Task: estimate the MACE-MPA-0+D3(BJ) (machine-learned potential) result for ordered K0.5Li0.5S (P63/mmc, no. 194).
Answer: atomic volume 22 Å^3/atom

Task: estimate the PBEsol+D3(BJ) result for Al3PAs2 (Imm2) (on the lattice of Ga3PAs2).
Answer: calculated smallest valence-to-conduction band gap at the same k-point 1.464 eV